DFT results

r²SCAN+rVV10 run on AuSe2TeY4 (P2/m, no. 10) finished: resistivity times mean free path along worst axis = 33.7 ×10⁻¹⁶ Ω m²
r2SCAN run on Fe2Ge2Ni (Pmma, no. 51) finished: resistivity times mean free path along worst axis = 23.9 ×10⁻¹⁶ Ω m²
r2SCAN run on Ca2IrCuN (P4/mmm) finished: resistivity times mean free path along worst axis = 34.2 ×10⁻¹⁶ Ω m²
r2SCAN run on CuFe2Ge2 (Pmma, no. 51) finished: resistivity times mean free path along worst axis = 38.6 ×10⁻¹⁶ Ω m²
r²SCAN+rVV10 run on BiAs3 (Pmm2) finished: resistivity times mean free path along worst axis = 160 ×10⁻¹⁶ Ω m²
r2SCAN run on C3La3Mn (Cmcm, no. 63) finished: resistivity times mean free path along worst axis = 35.9 ×10⁻¹⁶ Ω m²
r2SCAN run on Ir2PdRh9 (P4/mmm, no. 123) finished: resistivity times mean free path along worst axis = 6.76 ×10⁻¹⁶ Ω m²
r²SCAN+rVV10 run on CaLa2ScSe4 (P2/m, no. 10) finished: resistivity times mean free path along worst axis = 19.3 ×10⁻¹⁶ Ω m²
r2SCAN run on Al3Ba3Rh2 (Pnma, no. 62) finished: resistivity times mean free path along worst axis = 81.1 ×10⁻¹⁶ Ω m²
r2SCAN run on Ge3IrLa2 (Pmm2, no. 25) finished: resistivity times mean free path along worst axis = 47.4 ×10⁻¹⁶ Ω m²
r2SCAN run on N6TaTi2Zr3 (C2/m, no. 12) finished: resistivity times mean free path along worst axis = 7.53 ×10⁻¹⁶ Ω m²
r2SCAN run on NbNi6Zn5 (P2/m, no. 10) finished: resistivity times mean free path along worst axis = 27.5 ×10⁻¹⁶ Ω m²